| Formula | Symmetry | Case | Method | Computed E_g (direct) [eV] |
|---|---|---|---|---|
| LaYO3 | P3m1 | at 10 GPa | PBE0@PBE | 6.934 |